crystal; theory; remark; result; expt.
P4mm PbTiO3(100) on R-3m Bi2GeTe4(0001); r2SCAN+rVV10; -; "W_sep 0.38 J m⁻²; d_min (film–substrate) 3.24 angstrom; potential step due to the interface dipole 0.30 eV"; -
C2/c SrAl4O7(100) on Cmce Bi2TeO6(110); r2SCAN+rVV10; -; "W_sep 2.45 J m⁻²; d_min (film–substrate) 1.83 angstrom; potential step due to the interface dipole -0.63 eV"; -
Cmc21 BaZnF4(010) on P63/mmc BN(0001); r2SCAN+rVV10; -; "W_sep 0.31 J m⁻²; d_min (film–substrate) 2.60 angstrom; potential step due to the interface dipole -0.01 eV"; -
P63/mmc Os(0001) on P63/mmc Ti2AlC(0001); r2SCAN+rVV10; -; "W_sep 5.79 J m⁻²; d_min (film–substrate) 2.55 angstrom; work function difference (Os minus Ti2AlC) 0.72 eV"; -
cubic LaAlO3(110)/cubic RuSi(110) interface; r2SCAN+rVV10; -; "W_sep 1.75 J m⁻²; d_min (film–substrate) 1.67 angstrom; potential step due to the interface dipole -1.59 eV"; -
K2NiF4-type Ba2ZrS4(001)/tetragonal AlInAs2(112) [zincblende (110)] interface; r2SCAN+rVV10; -; "W_sep 0.53 J m⁻²; d_min (film–substrate) 2.25 angstrom; potential step due to the interface dipole -1.53 eV"; -
body-centered cubic Li(110)/triclinic Mg2V2O7(001) interface; r2SCAN+rVV10; this method failed a lab check: work of separation; W_sep 2.22 J m⁻²; -
film of Au(001) on HfO2(001) (tetragonal zirconia type); r2SCAN+rVV10; this method failed a lab check: a work of adhesion's change between two substrates; "W_sep 0.65 J m⁻²; work of adhesion Wad (at most 2γ_metal) 0.65 J m⁻²; wetting angle 122 °"; -
P42/mnm TaO2(100) on Pm-3n Mo3Ge(110); r2SCAN+rVV10; -; "W_sep 2.51 J m⁻²; d_min (film–substrate) 2.03 angstrom; work function difference (TaO2 minus Mo3Ge) 0.69 eV"; -
SiC(110) [F-43m]/rhombohedral CuGaO2(01-12) interface; r2SCAN+rVV10; -; "W_sep 2.08 J m⁻²; d_min (film–substrate) 1.67 angstrom; potential step due to the interface dipole 0.25 eV"; -
Al(111) on SiC(10−10) (4H structure); r2SCAN+rVV10; this method failed its lab check; "W_sep 2.66 J m⁻²; work of adhesion Wad (at most 2γ_metal) 2.06 J m⁻²; wetting angle 0 °"; Al on SiC: work of adhesion = 1.45 J/m² (1373 K, liquid metal)
face-centered cubic Pt(110)/monoclinic In2Ge2O7(110) interface; r2SCAN+rVV10; this method failed a lab check: work of separation; W_sep 1.64 J m⁻²; -
P63/mmc BaNiO3(11-20) on Pn-3m SiC2N4(100); r2SCAN+rVV10; -; "W_sep 0.57 J m⁻²; d_min (film–substrate) 1.63 angstrom; potential step due to the interface dipole 0.00 eV"; -
tetragonal Ni3P(110)/cubic Ir(110) interface; r2SCAN+rVV10; -; "W_sep 3.94 J m⁻²; d_min (film–substrate) 2.26 angstrom; work function difference (Ni3P minus Ir) -0.17 eV"; -
film of Cr(110) on cubic perovskite-type SrMoO3(110); r2SCAN+rVV10; -; "W_sep 2.91 J m⁻²; work of adhesion Wad (at most 2γ_metal) 2.91 J m⁻²; wetting angle 94 °; interlayer distance at the interface 1.27 angstrom"; -
orthorhombic AlGaN2(100) [wurtzite (11-20)]/tetragonal Ga2AsP(100) [zincblende (110)] interface; r2SCAN+rVV10; -; "W_sep 1.37 J m⁻²; d_min (film–substrate) 1.79 angstrom; potential step due to the interface dipole -0.27 eV"; -